Calculated properties

TaMnFeSn in F-43m, neutral Mn vacancy, 32-atom cell, from the pure elements
functional: MS1
remark: doubtful: it includes the strain energy of another functional's geometry
defect formation energy: 5.96 eV